First-principles data

## Li2BaMgP2O8 [P-3]
r2SCAN results
effective mass of electrons: 0.47 m₀

## TaVO5 [P21/m], +2.25% shear strain between [100] and [010]
PBEsol results
remark: doubtful
effective mass of electrons: 3.66 m₀

## CsRbCd2F6 [Fm-3m]
PBE results
effective mass of electrons: 0.42 m₀

## trigonal Hf₂TiO₆ [P3̄m1, no. 164], in the Hf₂ZrO₆ lattice
r2SCAN results
effective mass of electrons: 2.59 m₀